Computed values

* KNbS3 in P21/m: r²SCAN + SOC SOC-induced valence-band spin splitting 0.00 meV, spin-splitting coefficient α_VB 0.00 eV Å, conduction-band spin splitting 0.00 meV, conduction-band spin-splitting constant α 0.00 eV Å
* C4H10CuIN2 in C2/m: r²SCAN+rVV10 pressure derivative of the band gap 110 meV/GPa, calculated derivative of the band gap with respect to ln V -1.47 eV, calculated volume deformation potential of the minimum direct band gap -1.47 eV, bulk modulus 13.3 GPa